Relaxed structures from a DFT study of interstitial H near the interface of Al2O3 on In-terminated InP(001)

They can include metastable forms and reference structures, such as a clean host or a free molecule. Learned potentials proposed many of the starting structures, and made any amorphous part.

A periodic cell (Al58H3In56O98P48, charge -1), relaxed in r2SCAN:
263
Lattice="11.8136 0 0 0 11.8136 0 0.3338 0.4991 31.6408" pbc="T T T"
In 0.494 0.139 0.062
O 7.927 10.811 0.107
In 8.96 3.012 0.172
In 11.491 6.042 0.167
In 2.805 3.415 0.369
In 6.072 11.767 0.449
In 9.114 9.133 0.667
In 2.873 9.007 0.973
P 4.482 4.97 1.55
P 7.328 1.777 1.695
P 1.503 1.732 1.82
P 10.213 4.57 1.79
P 1.24 7.375 1.84
P 7.33 7.622 1.792
P 10.636 10.767 1.857
P 4.471 10.6 2.02
In 5.764 3.376 3.055
In 8.891 0.261 3.156
In 11.765 3.134 3.248
In 2.945 5.999 3.236
In 8.773 6.135 3.247
In 11.818 9.104 3.33
In 2.932 0.333 3.369
In 5.905 8.993 3.381
P 4.502 1.801 4.717
P 7.314 4.644 4.716
P 10.312 7.585 4.74
P 7.432 10.577 4.699
P 10.279 1.714 4.764
P 1.438 4.603 4.755
P 4.333 7.571 4.781
P 1.518 10.561 4.802
In 11.793 0.234 6.199
In 5.946 0.256 6.161
In 2.962 3.177 6.212
In 8.817 3.21 6.201
In 5.882 6.132 6.205
In 11.814 6.131 6.204
In 8.869 9.097 6.199
In 2.971 9.102 6.278
P 1.478 1.7 7.69
P 7.387 1.712 7.709
P 4.423 4.658 7.708
P 10.323 4.665 7.691
P 1.468 7.612 7.712
P 7.374 7.626 7.679
P 4.471 10.605 7.696
P 10.338 10.564 7.699
In 11.816 3.189 9.15
In 8.866 6.164 9.148
In 2.965 0.241 9.162
In 8.877 0.237 9.165
In 5.912 3.196 9.169
In 2.959 6.141 9.165
In 5.922 9.108 9.164
In 11.809 9.093 9.17
P 1.464 4.686 10.641
P 7.402 4.687 10.639
P 4.458 7.602 10.643
P 1.47 10.583 10.643
P 4.436 1.725 10.652
P 10.363 1.705 10.654
P 10.351 7.61 10.662
P 7.407 10.57 10.654
In 5.954 0.273 12.104
In 2.952 3.219 12.091
In 8.903 3.225 12.091
In 5.952 6.157 12.143
In 2.936 9.066 12.062
In 8.877 9.087 12.122
In 11.826 0.232 12.158
In 11.825 6.144 12.156
P 4.437 10.547 13.476
P 1.471 1.787 13.595
P 7.436 1.775 13.572
P 10.369 4.648 13.646
P 4.45 4.662 13.588
P 1.488 7.643 13.63
P 10.32 10.557 13.629
P 7.469 7.591 13.651
In 3.01 0.258 14.904
In 5.969 9.182 14.965
In 8.895 0.312 15.072
In 5.918 3.186 15.071
In 2.977 6.128 15.052
In 11.745 9.037 15.124
In 11.819 3.199 15.184
In 8.928 6.085 15.18
P 4.618 1.475 16.45
P 4.594 7.593 16.439
P 1.393 10.749 16.371
P 7.263 10.775 16.47
P 7.402 4.58 16.645
P 1.546 4.707 16.601
P 10.387 1.653 16.672
P 10.476 7.454 16.749
In 2.961 9.133 17.44
In 8.808 9.133 17.541
In 3.03 2.941 17.657
In 6.303 6.447 17.965
In 0.316 0.431 18.191
In 8.822 3.001 18.176
O 1.485 7.959 18.356
In 6.028 0.356 18.459
In 0.466 6.172 18.473
O 7.282 8.122 18.6
O 1.491 2.031 18.785
O 7.761 1.407 19.146
O 4.42 3.312 19.155
H 9.587 4.085 19.287
O 2.658 10.158 19.303
O 8.602 10.253 19.359
O 3.341 5.981 19.666
Al 1.297 9.007 19.742
O 4.292 0.681 19.756
O 5.61 10.25 19.811
O 0.673 4.595 19.916
Al 7.119 9.305 19.922
Al 4.566 4.818 19.998
O 6.041 5.823 19.965
O 11.4 9.346 19.981
O 11.523 11.792 20.118
Al 1.088 2.916 20.244
Al 10.079 10.667 20.329
Al 3.954 10.844 20.324
O 11.704 6.944 20.624
Al 4.345 2.227 20.749
Al 7.926 1.418 20.96
O 11.37 2.473 21.002
O 6.215 2.176 21.122
Al 3.047 6.796 21.144
O 2.24 8.322 21.09
O 2.561 2.925 21.232
O 9.492 0.453 21.335
Al 0.404 5.493 21.404
O 7.126 8.234 21.381
Al 6.163 6.715 21.536
Al 10.94 8.341 21.493
O 4.713 4.011 21.587
O 9.54 9.543 21.597
O 8.496 3.061 21.698
Al 11.339 0.811 21.819
O 3.159 10.636 21.985
Al 10.222 3.261 22.141
Al 6.654 3.671 22.127
O 2.071 5.64 22.137
O 4.5 6.899 22.134
O 7.261 11.947 22.132
O 4.234 1.16 22.343
O 10.885 4.89 22.411
O 6.872 5.437 22.548
O 1.213 0.898 22.555
Al 3.025 4.065 22.6
O 9.841 7.389 22.63
Al 2.136 9.245 22.621
Al 8.443 8.567 22.674
O 0.317 9.062 22.667
Al 5.909 1.058 22.816
Al 8.91 11.522 23.013
Al 2.82 12.112 23.012
O 10.806 11.461 23.208
O 10.941 2.281 23.437
O 6.445 2.668 23.572
Al 10.204 6.032 23.664
O 1.571 3.717 23.774
O 2.854 8.096 23.787
O 8.505 9.982 23.849
O 4.114 4.73 23.878
Al 1.009 2.025 23.974
Al 3.78 6.548 23.987
O 7.582 7.701 24.012
Al 11.745 10.226 23.974
O 8.77 1.124 24.146
Al 7.159 6.021 24.249
O 1.768 10.337 24.225
O 8.876 5.191 24.423
O 6.096 0.423 24.579
O 2.753 1.224 24.55
O 11.678 6.353 24.616
Al 7.264 1.733 24.806
O 5.291 6.848 24.841
Al 1.141 5.097 24.889
Al 10.246 1.64 25.099
Al 2.376 8.975 25.255
Al 8.134 8.953 25.279
O 12.029 1.406 25.418
Al 4.999 4.514 25.393
O 6.735 4.751 25.41
O 2.582 5.949 25.389
O 10.967 9.566 25.398
O 6.318 9.566 25.548
O 9.426 7.582 25.745
Al 8.479 4.129 25.87
Al 11.34 7.78 25.898
O 10.183 3.334 25.955
Al 5.382 8.166 26.043
Al 3.647 1.381 26.081
O 4.588 2.935 26.136
Al 6.034 11.231 26.054
O 7.786 2.502 26.242
O 1.222 8.318 26.379
O 3.707 8.741 26.366
O 9.692 0.46 26.465
O 1.013 4.283 26.471
O 4.519 11.791 26.739
O 8.541 9.728 26.872
Al 10.238 10.514 26.875
Al 0.712 0.984 27.025
O 4.493 5.309 27.005
Al 2.604 5.083 27.163
O 11.083 6.57 27.247
Al 9.316 6.651 27.237
O 6.567 7.45 27.2
O 2.358 1.446 27.325
Al 11.365 3.639 27.262
O 12.022 11.179 27.256
O 8.663 5.039 27.406
O 6.897 12.089 27.386
Al 8.401 1.255 27.568
Al 2.587 8.089 27.763
Al 4.814 3.629 27.906
O 11.498 2.037 28.041
O 1.92 6.43 28.112
Al 7.611 8.861 28.219
Al 5.582 6.319 28.256
O 10.759 9.397 28.335
O 3.073 3.793 28.379
O 4.163 7.515 28.54
O 6.015 9.701 28.54
Al 5.359 12.13 28.541
O 4.878 2.053 28.63
O 6.198 4.607 28.608
Al 12.086 6.209 28.621
O 8.626 2.636 28.723
O 8.823 7.473 28.657
O 1.968 9.527 28.84
Al 0.34 10.349 28.8
Al 7.93 4.212 28.858
O 11.653 4.491 28.852
Al 3.052 1.926 28.966
O 9.203 12.083 29.009
O 3.664 11.942 29.346
Al 10.61 1.258 29.403
Al 5.162 8.564 29.551
Al 10.02 8.424 29.713
O 8.375 9.518 29.749
O 6.207 7.154 29.861
O 11.639 7.303 29.876
O 11.786 11.769 29.859
Al 2.986 10.5 29.966
Al 8.039 11.207 30
O 6.435 11.998 30.019
O 1.711 2.16 30.138
Al 0.552 3.493 30.184
O 8.315 4.83 30.49
O 10.886 2.495 30.728
O 4.145 9.365 30.694
H 10.74 9.636 30.845
H 4.186 3.023 30.917
O 1.237 4.752 31.218
In 7.726 6.754 31.186
O 9.636 7.561 31.325
O 2.073 10.816 31.424

A periodic cell (Al58H3In56O98P48, net moment 1 μB), relaxed in r2SCAN:
263
Lattice="11.8136 0 0 0 11.8136 0 0.3338 0.4991 31.6408" pbc="T T T"
O 7.891 10.912 0.044
In 9.037 3.059 0.18
In 0.014 5.897 0.202
In 2.86 3.207 0.329
In 6.05 0.106 0.354
In 2.934 9.101 0.981
In 8.864 9.401 1.046
P 4.459 4.847 1.544
P 7.395 1.813 1.692
P 7.314 7.57 1.71
P 1.478 1.683 1.817
P 10.286 4.638 1.758
P 1.327 7.437 1.834
P 10.655 10.884 1.923
P 4.548 10.68 1.987
In 5.854 3.351 3.092
In 11.825 3.193 3.243
In 3.011 6.069 3.244
In 8.813 6.184 3.227
In 8.918 0.381 3.257
In 6.01 9.063 3.349
In 11.824 9.145 3.338
In 2.971 0.345 3.367
P 4.524 1.826 4.717
P 1.502 4.653 4.741
P 7.369 4.686 4.702
P 4.42 7.631 4.738
P 10.337 7.617 4.732
P 7.474 10.642 4.733
P 10.351 1.807 4.796
P 1.555 10.578 4.79
In 5.967 0.3 6.19
In 11.842 0.265 6.205
In 3.001 3.217 6.222
In 8.854 3.267 6.233
In 5.929 6.17 6.199
In 11.853 6.162 6.199
In 8.903 9.134 6.215
In 3.017 9.119 6.264
P 1.519 1.735 7.686
P 7.42 1.756 7.712
P 4.468 4.699 7.696
P 10.365 4.715 7.698
P 1.508 7.641 7.696
P 7.41 7.657 7.676
P 4.496 10.629 7.69
P 10.38 10.6 7.693
In 2.995 0.266 9.167
In 8.907 0.267 9.165
In 5.944 3.235 9.178
In 11.848 3.216 9.153
In 2.991 6.167 9.162
In 8.897 6.2 9.162
In 5.95 9.135 9.165
In 11.848 9.122 9.167
P 10.393 1.732 10.646
P 4.466 1.753 10.643
P 1.497 4.712 10.633
P 7.433 4.719 10.64
P 4.485 7.627 10.635
P 1.499 10.609 10.638
P 7.436 10.597 10.643
P 10.386 7.644 10.657
In 5.979 0.294 12.099
In 2.975 3.238 12.089
In 8.928 3.245 12.09
In 5.975 6.181 12.144
In 2.96 9.086 12.059
In 8.901 9.112 12.119
In 11.847 0.252 12.156
In 11.851 6.165 12.152
P 4.462 10.565 13.465
P 1.493 1.804 13.586
P 7.459 1.793 13.562
P 4.473 4.682 13.577
P 10.393 4.667 13.635
P 7.491 7.613 13.643
P 1.511 7.662 13.621
P 10.341 10.579 13.622
In 3.028 0.268 14.894
In 2.994 6.142 15.043
In 5.983 9.196 14.961
In 8.91 0.327 15.068
In 5.936 3.201 15.06
In 11.761 9.051 15.116
In 11.835 3.21 15.175
In 8.944 6.097 15.169
P 4.636 1.487 16.432
P 4.608 7.604 16.43
P 1.412 10.757 16.36
P 7.28 10.785 16.463
P 7.421 4.589 16.632
P 1.56 4.718 16.585
P 10.405 1.664 16.663
P 10.489 7.466 16.735
In 2.966 9.132 17.437
In 8.816 9.136 17.537
In 3.037 2.945 17.632
In 6.313 6.448 17.952
In 0.325 0.428 18.182
In 8.836 3.006 18.165
O 1.486 7.958 18.347
In 6.035 0.357 18.441
In 0.462 6.173 18.451
O 7.29 8.121 18.591
O 1.504 2.03 18.762
O 7.774 1.404 19.126
O 4.422 3.311 19.138
H 9.593 4.095 19.278
O 2.65 10.154 19.299
O 8.604 10.246 19.36
O 4.293 0.673 19.731
O 3.352 5.985 19.657
Al 1.291 9 19.735
O 5.607 10.24 19.8
O 0.684 4.597 19.893
Al 7.117 9.301 19.913
Al 4.572 4.816 19.981
O 6.047 5.82 19.954
O 11.391 9.335 19.976
O 11.526 11.781 20.107
Al 1.092 2.916 20.216
Al 10.082 10.659 20.321
Al 3.954 10.837 20.308
O 11.701 6.94 20.616
Al 4.343 2.222 20.719
Al 7.935 1.405 20.935
O 11.371 2.467 20.963
O 6.217 2.159 21.099
Al 3.055 6.797 21.134
O 2.237 8.316 21.084
O 2.56 2.923 21.214
O 9.499 0.445 21.329
Al 0.414 5.489 21.382
O 7.129 8.228 21.372
Al 6.166 6.71 21.524
Al 10.934 8.333 21.485
O 4.719 4.003 21.569
O 9.541 9.551 21.611
O 8.494 3.053 21.671
Al 11.334 0.811 21.805
O 3.161 10.625 21.978
Al 10.222 3.256 22.096
Al 6.653 3.659 22.098
O 2.077 5.637 22.125
O 4.506 6.9 22.135
O 7.263 11.926 22.101
O 4.235 1.156 22.309
O 10.894 4.878 22.386
O 1.212 0.886 22.526
O 6.875 5.422 22.529
Al 3.028 4.061 22.577
O 9.835 7.379 22.625
Al 2.13 9.237 22.614
Al 8.435 8.556 22.668
O 0.31 9.051 22.659
Al 5.912 1.05 22.767
Al 8.904 11.495 22.992
Al 2.825 12.113 22.971
O 10.798 11.46 23.228
O 10.941 2.259 23.385
O 6.443 2.656 23.545
Al 10.212 6.009 23.638
O 1.572 3.712 23.76
O 2.84 8.078 23.783
Al 1.016 2.019 23.935
O 4.1 4.729 23.864
O 8.487 9.964 23.856
Al 3.776 6.542 23.971
O 7.562 7.676 24
Al 11.735 10.207 23.967
O 8.75 1.114 24.118
Al 7.188 5.985 24.222
O 1.751 10.318 24.225
O 8.886 5.156 24.393
O 6.08 0.404 24.535
O 2.755 1.218 24.512
O 11.678 6.324 24.612
Al 7.245 1.719 24.78
Al 1.153 5.076 24.888
O 5.263 6.8 24.88
Al 10.253 1.599 25.029
Al 2.365 8.964 25.246
Al 8.123 8.918 25.275
O 12.033 1.407 25.378
Al 4.989 4.553 25.385
O 6.742 4.732 25.396
O 2.586 5.927 25.423
O 10.957 9.523 25.389
O 6.311 9.521 25.565
O 9.412 7.537 25.727
Al 8.481 4.086 25.831
O 10.174 3.282 25.908
Al 11.335 7.74 25.875
Al 3.655 1.375 26.032
Al 6.013 11.202 25.99
O 4.583 2.937 26.106
Al 5.361 8.129 26.071
O 7.764 2.465 26.239
O 1.216 8.283 26.369
O 3.692 8.744 26.36
O 9.702 12.224 26.403
O 1.002 4.261 26.468
O 4.51 11.77 26.696
Al 10.233 10.483 26.845
O 8.552 9.673 26.882
Al 0.716 0.973 26.974
O 4.488 5.281 27.037
Al 11.346 3.594 27.221
Al 2.58 5.068 27.194
Al 9.302 6.608 27.217
O 6.566 7.41 27.224
O 12.033 11.164 27.188
O 2.363 1.422 27.282
O 11.07 6.568 27.252
O 6.886 12.031 27.331
O 8.698 4.976 27.376
Al 8.407 1.169 27.491
Al 2.559 8.056 27.738
Al 4.819 3.586 27.87
O 11.521 2.004 28.019
O 1.861 6.411 28.17
Al 7.603 8.798 28.226
Al 5.584 6.251 28.256
O 3.076 3.756 28.388
O 10.807 9.392 28.356
O 4.138 7.493 28.492
Al 5.347 12.087 28.482
O 4.871 2.006 28.588
O 6.246 4.512 28.565
Al 12.011 6.157 28.645
O 8.831 7.435 28.643
O 6.037 9.634 28.605
O 8.816 2.543 28.663
Al 0.363 10.4 28.74
Al 7.997 4.106 28.808
O 11.641 4.429 28.825
O 1.937 9.497 28.831
Al 3.06 1.866 28.913
O 9.17 11.982 28.926
Al 10.477 1.309 29.333
O 3.657 11.884 29.303
Al 9.972 8.44 29.609
Al 5.139 8.482 29.561
O 8.405 9.463 29.755
O 11.697 11.755 29.83
O 6.101 7.014 29.889
Al 2.976 10.452 29.945
O 11.374 7.064 29.992
Al 8.008 11.147 29.952
O 6.424 11.991 29.957
O 1.761 2.106 30.129
Al 0.58 3.424 30.11
O 8.33 4.699 30.436
O 10.919 2.463 30.717
O 4.118 9.314 30.688
H 4.359 2.794 31.012
O 1.359 4.655 31.139
O 10.509 9.053 31.243
H 11.438 9.225 31.431
O 2.02 10.782 31.384
In 0.786 0.645 31.627
In 6.948 6.073 31.553

A periodic cell (Al58H3In56O98P48, charge -1), relaxed in r2SCAN:
263
Lattice="11.8136 0 0 0 11.8136 0 0.3338 0.4991 31.6408" pbc="T T T"
In 0.441 0.104 0.037
O 7.815 10.907 0.119
In 9.066 3.171 0.157
In 5.908 0.268 0.387
In 0.353 5.735 0.445
In 2.972 3.032 0.583
In 2.975 9.108 1.022
In 8.832 9.3 0.992
P 4.45 4.85 1.609
P 7.463 1.84 1.682
P 10.362 4.617 1.827
P 7.252 7.554 1.781
P 1.432 1.573 1.934
P 10.627 10.771 1.874
P 1.446 7.44 1.993
P 4.585 10.672 2.051
In 5.909 3.361 3.083
In 8.923 0.327 3.21
In 8.826 6.182 3.219
In 11.814 3.145 3.336
In 2.992 0.278 3.445
In 3.037 5.985 3.371
In 6.059 9.073 3.419
In 11.831 9.122 3.365
P 4.546 1.826 4.735
P 7.404 4.675 4.733
P 10.334 1.722 4.83
P 1.473 4.614 4.846
P 4.457 7.609 4.799
P 10.337 7.603 4.768
P 7.494 10.667 4.797
P 1.547 10.537 4.859
In 5.969 0.31 6.222
In 8.86 3.225 6.244
In 11.828 6.147 6.249
In 5.963 6.151 6.232
In 8.911 9.127 6.24
In 11.846 0.235 6.253
In 3.021 3.186 6.258
In 3.025 9.071 6.304
P 1.53 1.711 7.728
P 4.486 4.682 7.73
P 10.351 4.682 7.739
P 1.504 7.615 7.747
P 7.429 7.645 7.719
P 4.5 10.614 7.718
P 10.384 10.575 7.746
P 7.422 1.749 7.763
In 3.002 0.241 9.194
In 8.91 0.252 9.191
In 5.951 3.227 9.214
In 11.855 3.198 9.173
In 3.001 6.144 9.183
In 8.899 6.177 9.193
In 5.955 9.122 9.181
In 11.854 9.103 9.204
P 4.469 1.737 10.673
P 10.398 1.718 10.677
P 1.502 4.695 10.661
P 7.433 4.71 10.685
P 4.49 7.614 10.661
P 10.389 7.623 10.692
P 1.502 10.595 10.676
P 7.437 10.582 10.672
In 5.983 0.282 12.116
In 2.979 3.224 12.106
In 8.934 3.233 12.108
In 2.964 9.069 12.076
In 8.904 9.098 12.135
In 11.849 0.241 12.177
In 11.859 6.149 12.17
In 5.974 6.175 12.168
P 4.463 10.554 13.482
P 1.494 1.796 13.607
P 7.462 1.784 13.582
P 4.472 4.672 13.599
P 1.514 7.651 13.644
P 10.341 10.567 13.643
P 10.396 4.657 13.656
P 7.494 7.605 13.667
In 3.03 0.259 14.9
In 5.986 9.189 14.969
In 8.912 0.319 15.078
In 5.938 3.193 15.069
In 2.994 6.131 15.056
In 11.761 9.039 15.127
In 11.836 3.202 15.186
In 8.95 6.09 15.18
P 4.633 1.483 16.441
P 4.609 7.598 16.438
P 1.41 10.753 16.365
P 7.276 10.782 16.47
P 7.423 4.584 16.64
P 1.555 4.713 16.598
P 10.403 1.66 16.673
P 10.49 7.459 16.751
In 2.973 9.135 17.433
In 8.817 9.134 17.532
In 3.028 2.938 17.634
In 6.317 6.447 17.948
In 0.324 0.426 18.178
In 8.84 3.012 18.168
O 1.492 7.963 18.343
In 6.034 0.361 18.438
In 0.47 6.175 18.459
O 7.293 8.12 18.592
O 1.499 2.026 18.774
O 7.77 1.413 19.122
O 4.41 3.319 19.136
H 9.599 4.099 19.282
O 2.654 10.166 19.293
O 8.596 10.259 19.348
O 4.293 0.681 19.732
O 3.323 5.986 19.652
Al 1.294 9.015 19.722
O 5.604 10.245 19.801
O 0.674 4.593 19.901
O 6.025 5.83 19.945
Al 7.115 9.307 19.906
Al 4.551 4.825 19.977
O 11.394 9.339 19.958
O 11.522 11.783 20.104
Al 1.083 2.914 20.225
Al 10.077 10.66 20.31
Al 3.953 10.847 20.308
O 11.697 6.936 20.607
Al 4.34 2.234 20.716
Al 7.93 1.421 20.928
O 11.36 2.472 20.974
O 6.213 2.178 21.088
Al 3.036 6.805 21.127
O 2.228 8.33 21.077
O 2.552 2.927 21.219
O 9.489 0.449 21.315
Al 0.407 5.49 21.387
O 7.119 8.231 21.365
Al 6.145 6.72 21.514
Al 10.934 8.33 21.469
O 4.707 4.014 21.563
O 9.536 9.526 21.572
O 8.493 3.065 21.666
Al 11.324 0.809 21.794
O 3.15 10.639 21.974
Al 10.217 3.271 22.11
Al 6.644 3.676 22.088
O 2.068 5.647 22.128
O 4.487 6.908 22.118
O 7.258 11.949 22.096
O 4.233 1.167 22.303
O 10.896 4.892 22.404
O 1.198 0.898 22.52
O 6.863 5.437 22.514
Al 3.016 4.063 22.584
O 9.845 7.383 22.63
Al 8.439 8.553 22.645
O 0.299 9.053 22.646
Al 2.117 9.25 22.609
Al 5.909 1.069 22.766
Al 8.896 11.521 22.988
Al 2.815 12.134 22.962
O 10.789 11.455 23.195
O 10.927 2.284 23.404
O 6.442 2.676 23.533
Al 10.208 6.022 23.662
O 1.555 3.721 23.761
O 2.815 8.084 23.774
O 8.482 9.972 23.815
Al 0.999 2.026 23.937
O 4.095 4.725 23.862
Al 3.738 6.535 23.963
O 7.575 7.679 23.99
Al 11.714 10.206 23.955
O 8.757 1.125 24.124
Al 7.168 5.994 24.21
O 1.725 10.323 24.216
O 8.867 5.158 24.369
O 6.089 0.429 24.521
O 2.742 1.241 24.498
O 11.642 6.314 24.689
Al 7.248 1.745 24.769
O 5.244 6.824 24.828
Al 1.135 5.072 24.909
Al 10.241 1.651 25.06
Al 8.111 8.933 25.235
Al 2.322 8.964 25.238
O 12.016 1.398 25.373
Al 4.978 4.558 25.392
O 6.726 4.759 25.393
O 2.572 5.934 25.399
O 10.928 9.541 25.38
O 6.278 9.549 25.506
Al 8.485 4.125 25.833
O 9.418 7.545 25.754
O 10.191 3.328 25.945
Al 11.31 7.748 25.943
Al 3.647 1.393 26.021
Al 5.299 8.166 25.994
Al 6.007 11.229 25.975
O 4.583 2.946 26.105
O 7.771 2.5 26.213
O 3.647 8.743 26.343
O 9.69 0.453 26.427
O 1.178 8.304 26.376
O 1.005 4.258 26.482
O 4.494 11.783 26.65
O 8.486 9.741 26.807
Al 10.206 10.53 26.796
Al 0.707 0.973 26.969
O 4.478 5.289 27.035
Al 2.576 5.06 27.209
O 6.457 7.494 27.181
O 12.026 11.164 27.184
O 2.35 1.434 27.257
Al 11.364 3.616 27.286
O 8.676 5.054 27.346
Al 9.281 6.68 27.28
O 6.883 12.048 27.329
Al 8.392 1.214 27.509
O 11.042 6.692 27.453
Al 2.526 8.06 27.745
Al 4.822 3.579 27.891
O 11.533 2.005 28.029
O 1.853 6.41 28.122
Al 7.36 8.945 28.073
Al 5.546 6.301 28.262
O 10.687 9.496 28.33
O 3.079 3.75 28.398
O 4.075 7.495 28.512
O 5.765 9.769 28.459
Al 5.308 12.001 28.48
O 4.849 1.976 28.576
O 8.798 2.602 28.602
O 6.242 4.545 28.581
O 8.645 7.595 28.575
Al 0.323 10.396 28.745
Al 8.018 4.159 28.777
Al 12.067 6.188 28.796
O 1.885 9.49 28.844
Al 3.057 1.82 28.894
O 11.739 4.433 28.891
O 9.156 12.078 29.005
O 3.607 11.845 29.256
Al 10.533 1.321 29.373
Al 5.071 8.529 29.534
Al 9.557 8.784 29.455
O 8.075 9.688 29.595
O 6.115 7.125 29.827
O 11.701 11.743 29.844
Al 2.93 10.443 29.967
Al 7.934 11.348 30.032
O 6.343 12.082 29.991
O 1.826 2.053 30.162
Al 0.679 3.403 30.181
O 8.605 4.801 30.277
O 11.846 6.997 30.301
O 10.979 2.466 30.741
O 4.093 9.327 30.706
H 10.975 8.058 30.953
O 10.221 8.731 31.054
O 1.547 4.498 31.276
O 2.057 10.801 31.44
In 7.041 6.031 31.476
H 4.596 2.322 31.583
